r²SCAN+rVV10 gives CuGe2Sb2 (space group Pm, No. 6) a magnetization M of 0.0 μB/atom. r²SCAN+U+rVV10 gives W2MoO7 (space group P21/c, No. 14) a largest atom-resolved magnetic moment of 1.69 Bohr magnetons, a volume magnetization μ_0M of 0.40 T, a Fermi-level spin polarization magnitude of 99 % and an E(lowest non-FM order) − E(FM) of 25 meV per magnetic atom. r²SCAN+U predicts that Ti2RuO5 (space group P21/c, No. 14) has a largest atom-resolved magnetic moment of 0.53 Bohr magnetons, a volume magnetization μ_0M of 0.00 T, a Fermi-level spin polarization magnitude of 0.00 % and an E(lowest non-FM order) − E(FM) of -7 meV per magnetic atom. r²SCAN+rVV10 predicts that GeSb2S7 (space group P-421m, No. 113) has a formation energy of 0.0 eV atom⁻¹. DFT (r2SCAN) predicts that the (110) surface of GeF4 (space group I-43m) has an ionisation energy of 11.0 eV. DFT (r2SCAN) predicts that CoAl2Si (space group P212121) has a density of 4.36 g/cm3, an energy relative to the most stable decomposition products of 71 meV/atom, an atomisation energy per atom of 4.43 eV atom⁻¹ and a N(E_F) of 0.30 per eV per atom. DFT (r2SCAN) predicts that NbWCo2 (space group R3m) has a formation energy of 0.0 eV atom⁻¹. DFT (r2SCAN) gives K5Sr3Nb4Mo4O24 (space group C2, No. 5) a compression modulus of 188 GPa.